DFT results

## CsAgF3 (I4/mcm)
r2SCAN+rVV10 results
DOS near EF (about ±0.4 eV): 0.255 states/eV per atom

## CoCu3 (P-6m2), (11-20) surface plane, 7.5 Å thin film
AM05 results
remark: doubtful: it includes the strain energy of another functional's geometry
specific surface energy: 2.44 J/m^2